With r2SCAN, we obtain for a zinc atom occupying a titanium lattice site in Ti5Si3 [No. 193] (most favorable crystallographically distinct site) a Zn site moment, m(Zn) of 0.02 Bohr magnetons, a relaxation volume ΔV_rel of -1.8 Å^3, a d_min(Zn-Ti) of 2.56 Å and a d_min(Zn-Si) of 2.64 Å.